Cs4IrS2O2 (P-1) was studied in SevenNet-0 (machine-learned potential), where its Hill shear modulus equals 7.75 GPa, its Hill Young's modulus EH equals 20.43 GPa, its ω_max(Γ) of the simulation cell equals 742.5 cm-1, its VRH Poisson's ratio equals 0.318, its speed of sound (longitudinal, polycrystalline) equals 2.460 km/s and its transverse sound velocity vt of the polycrystalline aggregate equals 1.271 km/s. HfPdNiAl(10-10) (P6_3mc) (slab thickness = 10.8 Å) was studied in r2SCAN+rVV10, where its mean density of states in a window of roughly ±0.2 eV centred on EF equals 0.512 states/eV per atom. The neutral vanadium vacancy in V2Ni13 (P-1) (Ni-rich limit, 30-atom supercell) was studied in DFT (LDA) (remark: doubtful: it includes the strain energy of another functional's geometry), where its defect formation energy equals 2.67 eV. The neutral silicon vacancy (next to 2 Ge and 2 Si) in SnGe2Si5 (Pmm2) (32-atom supercell, referenced to the pure elements) was studied in PET-OMat-S (machine-learned potential), where its defect formation energy equals 2.90 eV. Within DFT-PBEsol, the (100) surface of AuInTe2 (P21) (13.7 Å film) is found to have an average nearest-neighbour interatomic distance of 2.664 Å, an extent of the slab's atomic coordinates along the surface normal of 10.79 Å and a minimum nearest-neighbour distance of 2.593 Å. CrAsTe (Pca2_1) was studied in DFT (r2SCAN) (remark: doubtful), where its hole conductivity effective mass (directional harmonic mean) equals 0.308 m0. Within r2SCAN+D4, BaMg6Ag2Au2 (Amm2) (remark: doubtful: it includes the strain energy of another functional's geometry) is found to have a formation energy of -0.37 eV per atom. Within DFT-PBEsol, silver incorporated on the gold sublattice in CoAuSn6 (R-3) (on 1 of 4 sublattice sites) is found to have a mean density of states in a window of roughly ±0.4 eV centred on EF of 0.521 states/eV per atom. The neutral phosphorus vacancy (site 2 of 3) in Ga5AlP3Sb3 (Pmm2) (24-atom supercell) was studied in DFT (r2SCAN), where its average outward displacement of the defect's nearest neighbors equals -0.086 Å and its largest host-atom relaxation distance equals 0.830 Å. Within DFT (r2SCAN), a (0001) film of BaSn3 (about 8 Å thick) is found to have a mean density of states in a window of roughly ±0.2 eV centred on EF of 0.634 states/eV per atom. Within DFT (r2SCAN), Ta2Mo2C3(010) (C2/m) (slab thickness = 6.2 Å) is found to have an average nearest-neighbour interatomic distance of 2.064 Å, an extent of the slab's atomic coordinates along the surface normal of 4.727 Å and a minimum nearest-neighbour distance of 1.997 Å. Zn2PBr (I-42d) was studied in mBEEF, where its formation energy equals -0.53 eV per atom. NbMoCN (P-6m2) was studied in DFT-PBEsol, where its mean density of states in a window of roughly ±0.4 eV centred on EF equals 0.343 states/eV per atom. The neutral hafnium vacancy (next to 2 C and 2 N) in Hf8C2N3 (C2/m) (26-atom supercell, referenced to the pure elements) was studied in r2SCAN+SOC (remark: doubtful: it includes the strain energy of another functional's geometry), where its defect formation energy equals 4.77 eV. CrMoAs2(010) (Pmc2_1) (slab thickness = 6.2 Å) was studied in DFT (LDA) (remark: doubtful: it includes the strain energy of another functional's geometry), where its surface energy γ equals 2.52 J/m². Pd2P(111) (Fm-3m) (slab thickness = 13.0 Å) was studied in AM05, where its vacuum work function equals 4.28 eV. La2WO6 (P2_1/c) was studied in AM05, where its computed largest spacing between adjacent energy levels near the Fermi level equals 3.236 eV and its computed energy gap between occupied and unoccupied states equals 3.236 eV. Within SG4, the neutral titanium vacancy (next to 6 Se) in Hf3Ti2Se9Te (P3m1) (45-atom supercell, referenced to the pure elements) (remark: doubtful: it includes the strain energy of another functional's geometry) is found to have a defect formation energy of 4.46 eV. Within PBEsol+DMFT, sulfur incorporated on the nickel sublattice (site 1 of 2) in CaNi4O8 (R-3m) (on 1 of 8 sublattice sites) is found to have a largest long-lived d-shell local moment in the paramagnetic state of 1.771 μ_B and a maximum short-time (τ = 0) d-shell moment of 1.838 μ_B. zinc gallate (Imma) was studied in r2SCAN50, where its computed largest spacing between adjacent energy levels near the Fermi level equals 7.415 eV and its computed energy gap between occupied and unoccupied states equals 7.415 eV. Within DFT (LDA), a (110) film of Pd2AuBi (about 9 Å thick, with Pt for the outermost Au) is found to have a vacuum work function of 4.89 eV. Within DFT-PBEsol, MnFeTi3O8 (Cm) (remark: not the ground state) is found to have a total magnetic moment per atom of 0.69 μ_B/atom. The (100) surface of α-TeO2 (P41212) (12.1 Å film) was studied in DFT (LDA), where its valence band maximum below the vacuum level equals 6.01 eV. Within DFT (LDA), aluminum incorporated on the chromium sublattice in BaCrS3 (P6_3/mmc) (on 1 of 6 sublattice sites) is found to have a mean density of states in a window of roughly ±0.4 eV centred on EF of 0.517 states/eV per atom, an electron spin polarization in an energy window around EF of 57.06 %, a total spin moment per cell of 7.271 μ_B and a highest spin magnetic moment among all atomic sites of 1.782 μ_B.